First-principles data

## orthorhombic Cd2Zn4S3Se3 in No. 25
optPBE-vdW results
calculated largest eigenvalue gap in the neighborhood of the Fermi level: 0.931 eV
calculated occupied-unoccupied gap: 0.931 eV

## MgSc2Br6 in C2/m, neutral Sc interstitial, 27-atom cell, from the pure elements
rev-vdW-DF2 results
remark: doubtful: it includes the strain energy of another functional's geometry
formation enthalpy: 1.53 eV